First-principles data

Calculations on the Sr5As2OS (101) surface (P4/mmm) (half a plane of Sr2O termination above Sr, from the bulk band edges) with HSE06 hybrid DFT yield an electron affinity (EA) of 0.7 eV.

Calculations on the (001) surface of Bi2TiO5 (Pnma) (ending in Bi over O and O, from the bulk band edges) with r2SCAN meta-GGA yield an electron affinity (EA) of 2.1 eV.

With r2SCAN meta-GGA, we obtain for the Mg6SiO8 (100) surface (Fm-3m) (O termination above Mg4O2, from the bulk band edges) an electron affinity (EA) of 0.0 eV.

Calculations on the (3-10) surface of Nd4PdO7 (P-1) (ending in O over O, Nd3Pd2O5 (out of Nd6Pd2O10), Nd, O and O, from the bulk band edges) with HSE06 hybrid DFT (remark: 4f levels left out) yield an electron affinity (EA) of 2.7 eV.

Calculations on the spinel ZnSc2Se4 (110) surface (half a plane of ScSe2 termination above ZnScSe2, from the bulk band edges) with HSE06 hybrid DFT yield an electron affinity (EA) of 5.2 eV.

Calculations on the BaAl2O(BO3)2 (0001) surface (R32) (half a plane of Ba termination above O3B, from the bulk band edges) with r2SCAN meta-GGA yield an electron affinity (EA) of -0.8 eV.

Calculations on the (111) surface of K2NaMnO4 (Fddd) (ending in O over K and MnO, from the bulk band edges) with HSE06 hybrid DFT yield an electron affinity (EA) of 2.0 eV.

Calculations on the VRuAs (111) surface (F-43m) (V termination above Ru, from the bulk band edges) with HSE06 hybrid DFT yield an electron affinity (EA) of 3.3 eV.

With HSE06 hybrid DFT, we obtain for the BiMnVO5 (010) surface (P-1) (O termination above V, from the bulk band edges) an electron affinity (EA) of 4.5 eV.

With HSE06 hybrid DFT, we obtain for the (100) facet of pentahydroborite (CaB2O(OH)6·2H2O) (H termination above O, from the bulk band edges) an electron affinity (EA) of 0.5 eV.

With r2SCAN+rVV10, we obtain for the MgSn5Te6 (010) surface (C2/m) (Sn2Te2 termination above MgSnTe2, from the bulk band edges) an electron affinity (EA) of 4.2 eV.

Calculations on the InSiTe3 (10-13) surface (P-31m) (Te termination above Te, SiTe, In, Te and Te, from the bulk band edges) with HSE06 hybrid DFT yield an electron affinity (EA) of 4.6 eV.